Simulation summary

Crystal  Symmetry  Theory  E_f [eV/atom]  experiment
MgPtSi  P-62m  r2SCAN  -0.67  -
BaPaN2  P63/mmc  r²SCAN+rVV10  -1.55  -
CoIr  P-3m1  r2SCAN  0.06  -
Sc6Nb3C8  P1  r2SCAN  -0.71  -
GaTeCl  Pca21  HSE06+D3  -0.81  -
rock-salt LaP  -  r2SCAN  -1.82  formation enthalpy -72.2 kcal/mol (NaCl type)
Sc2Ti2ON2  R-3m  r2SCAN  -2.18  -
Ti6MnCu4Cd2  I4/mmm  r2SCAN  -0.10  -
Ag8Ta7TeF48  Amm2  r2SCAN  -2.84  -
Au3GaAl8  Pm-3m  revTPSS  -0.24  -
Mg2HfO4  I4/mmm  HSE06  -3.02  -
Ga3IO8  P2  optB86b-vdW  -1.32  -